formula & symmetry & method & result \\
\hline
cubic Fr2PtH6 & No. 225 & r²SCAN shifted to the HSE06 gap & refractive index at long wavelengths 1.75; electronic permittivity 3.05; refractive index at 589 nm 1.78; Abbe number 27; onset of direct absorption at 1 per μm 4.89 eV; calculated onset above band gap 0.01 eV \\
Cr3MnAl2 & P4mm & r2SCAN meta-GGA & reflectance (450 nm) 51 %; reflectance (550 nm) 52 %; reflectance (633 nm) 51 %; reflectance (650 nm) 51 % \\
monoclinic Ra2OAtF & No. 12 & r²SCAN+rVV10 & electron mass (at 5° from the normal to the bc plane) 0.27 m_e; electron mass (along b) 0.28 m_e; electron mass (at 5° from c) 0.33 m_e \\
orthorhombic Y2CuInTe4 & No. 63 & r²SCAN+rVV10 & mean electron mass 0.51 m_e \\
MgNb4VO12 & P1 & r²SCAN+U & mean electron mass 3.10 m_e \\
tetragonal ScCu4 & No. 87 & r2SCAN meta-GGA & permittivity at 633 nm (ε1) -4.9; permittivity at 633 nm (ε2) 26 \\
CaNiAuSi2 & I-4m2 & r2SCAN meta-GGA & plasma frequency 5.07 eV; rms Fermi velocity 5.78 ×10⁵ m/s; resistivity times mean free path 11.9 ×10⁻¹⁶ Ω m²; lowest plasma frequency 5.00 eV; highest plasma frequency 5.21 eV; resistivity times mean free path along best axis 11.4 ×10⁻¹⁶ Ω m² \\
orthorhombic Cs4AuF & No. 63 & HSE06 hybrid DFT & calculated band gap 0.00 eV \\
2H-AgCoO2 & No. 194 & r²SCAN+U & field gradient Vzz (Ag) -16.3 ×10²¹ V/m²; field gradient's asymmetry (Ag) 0.00; field gradient Vzz (Co) -0.23 ×10²¹ V/m²; field gradient's asymmetry (Co) 0.00; quadrupole coupling size (Co) 2.35 MHz; highest NQR line (Co) 0.503 MHz \\
Cs3VOF5 & I4mm & r²SCAN+U & mean Bader charge (Cs) 0.92 e; mean Bader charge (V) 2.28 e; mean Bader charge (O) -1.02 e; mean Bader charge (F) -0.80 e \\
Hf3NiPd3As4 & Pm & r2SCAN meta-GGA & electrons per atom (filled shells, As 4s) 1.5; band centre from the Fermi level (filled shells, As 4s) -12.23 eV; electrons per atom (filled shells, As 4p) 3.7; band centre from the Fermi level (filled shells, As 4p) -4.37 eV \\
tetragonal BaLaAg2 & No. 123 & r2SCAN meta-GGA & nearest neighbours (La–Ag) 3.23 Å; nearest neighbours (Ba–Ag) 3.65 Å \\
monoclinic La7Rh4Pd & No. 8 & r2SCAN meta-GGA & energy of formation -0.69 eV/atom \\
Ti4Nb2In3 & C2/m & r2SCAN meta-GGA & plasma frequency 1.89 eV; rms Fermi velocity 1.95 ×10⁵ m/s; resistivity times mean free path 29.3 ×10⁻¹⁶ Ω m²; lowest plasma frequency 1.46 eV; highest plasma frequency 2.38 eV; resistivity times mean free path along best axis 19.7 ×10⁻¹⁶ Ω m² \\
SD-Li2PO2N & - & r²SCAN shifted to the HSE06 gap & refractive index at 589 nm (along a) 1.67; refractive index at 589 nm (along b) 1.70; refractive index at 589 nm (along c) 1.73 \\
monoclinic La4BiAsTe2 & No. 10 & r²SCAN+rVV10 & electrons per atom (filled shells, La 5d) 2.1; electrons per atom (filled shells, La 4f) 0.2; band centre from the Fermi level (filled shells, La 4f) -2.06 eV; electrons per atom (filled shells, Bi 6s) 1.5; band centre from the Fermi level (filled shells, Bi 6s) -10.87 eV; electrons per atom (filled shells, Bi 6p) 3.6 \\